Simulation summary

We ran GGA-PBEsol on V_O^{0} (next to 2 Ge and 1 Si) in orthorhombic Ge2HfO8Si (Cmmm, orthorhombic) (24-atom cell, from the pure elements) and found that its defect formation enthalpy ΔHf is 4.32 eV.
We ran GGA-PBE on V_Ga^{0} in spinel Ga2MnO4 (28-atom cell, from the pure elements) and found that its defect formation enthalpy ΔHf is 4.28 eV.
When a neutral Ge vacancy (site 1 of 2) in 4H-Ge (P63/mmc) (32-atom cell, from the pure elements) is calculated with Tersoff (force field), the defect formation enthalpy ΔHf is 3.62 eV.
When a neutral Ga vacancy in wurtzite GaN (P63mc) (36-atom cell, Ga-rich) is calculated with MACE-MPA-0 (machine-learned potential), the defect formation enthalpy ΔHf is 5.92 eV.
When V_Sn^{0} in tetragonal ordered Sn0.5Ge0.5Se2 (I-4, tetragonal) (under +0.8% of biaxial strain in the (001) plane, 30-atom cell, from the pure elements) is calculated with PBEsol+D3, the defect formation enthalpy ΔHf is 2.56 eV.
When Zn_Hg^{0} in orthorhombic ordered Mg0.5Hg0.25Zn0.25O (Amm2, orthorhombic) (32-atom cell, from the pure elements) is calculated with r²SCAN, the defect formation enthalpy ΔHf is -2.90 eV.
We ran DFT-LDA on V_Hf^{0} (site 3 of 3) in trigonal ordered Hf0.6Ti0.4Se1.2Te0.8 (P3m1, trigonal) (45-atom cell, from the pure elements) (remark: doubtful: it includes the strain energy of another functional's geometry) and found that its defect formation enthalpy ΔHf is 4.54 eV.
We ran r²SCAN+D3(BJ) on Mg_i^{0} in trigonal ordered Mg0.5Zn0.5O (P3m1, trigonal) (under +2% of biaxial strain in the (0001) plane, 36-atom cell, from the pure elements) and found that its defect formation enthalpy ΔHf is 2.61 eV.